Computed values

Formula  System  Theory  Remark  Result
reaction Mo((CH3)3CN)2(N(CH3)2)2(g) + 4 N2H4(g) → Mo(s) + 12 HCN(g) + 17 H2(g)  -  ωB97M(2) with measured sublimation enthalpies  the same calculation in ωB97M-V missed its lab check  reaction enthalpy at 298 K 14.23 eV
α-quartz SiO$_2$  germanium–oxygen complex (Ge$_{Si}$–O$_{i}$), charge -1, spin 1/2, about C1 symmetry, nucleus: Si with 4 O at 1.60 to 1.62 Å, 4.25 Å from the atom with the most spin  PBEsol on HSE06 geometries  the isotropic part lacks core polarization  isotropic ²⁹Si hyperfine coupling a 1.47 MHz; axial ²⁹Si hyperfine coupling b (A∥ = a + 2b) -0.09 MHz
Co(tmeda)Cl$_2$* + AlI$_3$* → Co(tmeda)Cl* + AlClI$_3$* on the Al/Co-terminated CoAl(110) surface  tmeda: tetramethylethylenediamine  r²SCAN+rVV10//rev-vdW-DF2  the same calculation in rev-vdW-DF2 missed its lab check; the energy of spin polarization is rev-vdW-DF2's; an adsorbate has partly split; may be too high, as its change with spin is borrowed; only an estimate, as no saddle converged; the slab's lower magnetic state isn't used; further bonds break past the saddle  activation barrier from the separately adsorbed reactants 0.23 eV
Si-site vacancy near SiO$_2$ on Si(001), model #3  2.0 Å deep on the Si side of interface 2, 4 Si bonds at the site  DFT-HSE06  one site in one model; one charge is only metastable; the defect moves or rebonds away from this site; includes a wider rearrangement of the stack; not converged with the cell's size; this method missed its lab check; includes rebonding  vertical level above valence band of Si (charge +1 to 0) 0.41 eV; relaxation energy after the vertical transition (charge +1 to 0) 1.86 eV; vertical level above valence band of Si (charge 0 to +1) -0.12 eV; mass-weighted displacement ΔQ between the charge states (+1/0) 22.3 amu^½ Å